r2SCAN run on (001) monoclinic PdAu₂Cu₂Zn₂ surface in C2/m, monoclinic, 12.5 Å thin film (remark: doubtful) finished: density of states within about 0.2 eV of the Fermi energy = 0.292 states/eV per atom
r2SCAN+D4 run on monoclinic RbTlCdSe₂ in C2/m, monoclinic, As_{Se} (3-fold site), site fraction 1/12 finished: calculated widest band gap in the vicinity of the Fermi level = 0.932 eV, calculated highest occupied to lowest unoccupied eigenvalue gap = 0.425 eV